First-principles data

Ca4ScS5 (I4/mmm)
functional: r²SCAN
closest Sc–S contact distance: 2.65 Å
closest Ca–S contact distance: 2.73 Å